First-principles data

## amorphous form of InGaZnO₄, Ga atom (bonded to 5 O; 3.59 Å from the defect) at an O vacancy holding one H (charge -1; as H on metal; the missing O was bonded to 2 In and 1 Zn; nearest metals In at 1.8 Å, In at 1.9 Å, Zn at 2.2 Å, Ga at 2.8 Å and Ga at 3.0 Å)
LAK on r2SCAN geometries results
remark: such values missed their lab check; a learned potential made the glass; the structure isn't a minimum in HSE06; it may ionize in a larger cell; metals trap two of the electrons, and in HSE06 such forms are almost never as stable as charge +1; the sign means little, as η is near 1
gallium-71 quadrupolar coupling C_Q: 17.3 MHz

## diffusion of tin along the Σ3 (112)[11̄0] symmetrical tilt grain boundary in face-centered cubic rhodium
RPBE results
remark: the same calculation in r2SCAN missed its lab check
Ea along [11̄0], with any defect formation energy included: 2.14 eV
Ea along [111̄], with any defect formation energy included: 2.37 eV
activation energy difference relative to bulk diffusion, along the easiest direction: -1.03 eV
Qgb,min − Q_bulk + E_seg: -1.33 eV

## a P vacancy near the interface of HfO2 on In-terminated InP(001), 2.0 Å into the InP from interface 2, the lower cation-terminated (001) face of InP against HfO2, at a site bonded to 4 In
TASK results
remark: one site in one model; one charge is only metastable; the defect moves or rebonds away from this site; includes a wider rearrangement of the stack; not converged with the cell's size; the same calculation in HSE06 missed its lab check
Fermi level position above the InP VBM where the stable charge state changes between -3 and -4: 2.22 eV

## cell of 16 SrO formula units in the NaCl structure with 1 Mg substituting for Sr, unstressed R3m structure, pseudo-cubic axes ordered a ≤ b ≤ c
LDA results
remark: not checked against measurements
lattice parameter a: 5.038 Å
b lattice parameter: 5.038 Å
c-axis length: 5.038 Å
volume per f.u.: 31.96 Å^3
greatest deviation of any interaxial angle from 90°: 0.1 degrees

## reactant complex of the gas-phase protolysis Al(CH3CH(CH3)O)(CH3)2 + CH3SH → Al(CH3CH(CH3)O)(CH3S)(CH3) + CH4, singlet spin state
ωB97M-V//ωB97X-D3(BJ) results
remark: not checked against measurements
ΔH_298 with respect to the isolated reactants: -54.4 kJ/mol

## cubic SiC (3C, F-43m) with 6.25% of the silicon atoms replaced by vanadium (3.0×10²¹ cm⁻³), non-SOC calculation, ordered array of charge-neutral dopants, undoped r2SCAN cell parameters, dopant point group -42m
TASK on r2SCAN geometries results
remark: not checked against measurements; another form is close in energy, and other methods may prefer it
average energy above EV of the second-lowest minority-spin V d-derived level in the CB: 4.74 eV
bottom of the second-lowest minority-spin V d level in the conduction band above the valence band edge: 4.45 eV
upper edge of the second-lowest spin-minority V d level lying in the CB, above E_VBM: 5.09 eV
vanadium (V) d level filling, second-lowest minority-spin level in the conduction band: 0.0 %
V share of the second-lowest minority-spin V d level in the conduction band: 50 %

## reaction of [Zr(OH)₄(H₂O)₂] with C₇H₆O₃ in water to give [Zr(C₇H₅O₃)(OH)₃(H₂O)₂] and H₂O, ligand, in any protonation state: salicylate
PBE0-D3(BJ)/SMD//B3LYP-D4 with 12 explicit outer waters results
remark: not checked against measurements, and ωB97M-V/SMD's mean absolute error on binding constants is 2.5 log units
log K at 25 °C: 5.8

## GaN(0001), with three F for every four top Ga atoms, recoil ejection of N from the surface, kick along the outward normal to the N atom, which has 4 N-Ga bonds to the surface and lies 2.34 Å below the highest atom, 1.05 nm² cell at 0 K
r2SCAN molecular dynamics results
remark: not checked against measurements
estimated outward kinetic energy of the ejected N atom after a recoil of 11.44 eV: 0.44 eV
estimated outward kinetic energy of the ejected N atom after a recoil of 12.48 eV: 1.74 eV

## zinc-blende GaAs in F4̄3m, S diffusing interstitially, path: the lowest for long-range travel, charge 0
r2SCAN results
migration barrier Em: 0.77 eV

## a single Al adatom on Ta(100)
transition-state theory on r2SCAN+rVV10 results
remark: this method missed its lab check on barriers; the prefactor is assumed, and may be tenfold off
kex per path, adatom ↔ surface atom (T = 25 °C): 2.7e-20 s⁻¹
kex per path, adatom ↔ surface atom (T = 100 °C): 9e-14 s⁻¹
kex per path, adatom ↔ surface atom (T = 250 °C): 2.4e-06 s⁻¹
kex per path, adatom ↔ surface atom (T = 400 °C): 0.032 s⁻¹

## monoclinic HfO₂ in P2₁/c, In substituting for Hf neighboring C substituting for O, charge 0, spin 1/2, on the O site with 3 Hf at a mean 2.08 Å, about C1 symmetry, nucleus: In with 5 O at 2.05 to 2.42 Å and 1 C at 2.10 Å, part of the defect, 2.1 Å from the atom with the most spin
r2SCAN on HSE06 geometries results
remark: the isotropic part lacks core polarization
A_iso(¹¹⁵In): -385 MHz
anisotropic ¹¹⁵In hyperfine interaction constant b (A∥ = a + 2b): 6.55 MHz

## α-Al₂O₃, N substituting for O neighboring C substituting for O, charge +1, C1 symmetry, atom: the defect's C, with 1 N, 3 Al and 1 O as neighbours
r2SCAN results
remark: the ground state's spin is unsure
on-site IFC along the stiffest principal axis (rest of the lattice fixed): 40.9 eV/Å²
middle eigenvalue of the on-site force-constant matrix with all other atoms held fixed: 18.7 eV/Å²
smallest eigenvalue of the on-site force-constant matrix with all other atoms held fixed: 12.2 eV/Å²

## amorphous SnO₂ network, one Kr atom, guest in the most stable position of one cell, its centre 2.28 Å from the nearest atom of the empty glass, nearest guest–host pair Kr–O at 2.65 Å
PBE0-D3(BJ) on r2SCAN+rVV10 geometries results
remark: not checked against measurements; a learned potential made the glass
incorporation energy E_inc (free-gas reference, negative means bound): 1.60 eV

## low-cristobalite SiO₂(101) carrying 4.9 single (Q³) SiOH groups per 100 Å², reaction O-H* + Ta(NtBu)(NMe2)3 → O-Ta(NtBu)(NMe2)2* + HNMe2 (first ligand exchange), 1.63 nm² supercell
r2SCAN+rVV10 results
remark: this method missed its lab check on barriers; a barrierless path may exist; a lower path may exist
activation energy from the adsorbed state: 0.09 eV
TS energy relative to isolated reactants: -1.10 eV
activation barrier for the reverse reaction, starting from the adsorbed products: 1.34 eV
overall energy barrier including desorption (largest rise from any state to a subsequent one): 1.00 eV

## Nb in Im-3m, B trapped at a vacancy, B next to 11 Nb
r2SCAN results
remark: rough, from a coarse k-mesh
Ω_rel: -10.5 Å^3

## fragmentation of adsorbed SiH₃Cl into adsorbed SiH₂Cl and one hydrogen adatom on the Si-terminated (112) face of tetragonal WSi₂ with silicon predeposited at an areal density of 9.6 atoms/nm², surface cell area 1.24 nm²
harmonic transition-state theory on rev-vdW-DF2 results
remark: this method missed its lab check on clean surfaces' barriers; the surface itself rearranges
base-10 logarithm of the forward reaction rate constant in s⁻¹ at 200 °C: 8.3
base-10 logarithm of the forward reaction rate constant in s⁻¹ at 300 °C: 8.9
base-10 logarithm of the forward reaction rate constant in s⁻¹ at 400 °C: 9.4
log10 of the reverse rate coefficient in s⁻¹ per surface site at 300 °C, for unit coverages of the reacting species: 3.0
common logarithm of the reaction probability per molecule striking the surface from the gas at 300 °C: -1.5